rhombohedral Ga₅ScN₆ [No. 146], keeping the Ga₅AlN₆ lattice; DFT-r2SCAN; electron effective mass: 0.24 mₑ
Sb₂SeTe₂, 2D slab, biaxial in-plane strain ε = +1.2%; HSE06@PBE (remark: doubtful); ionisation energy: 5.1 eV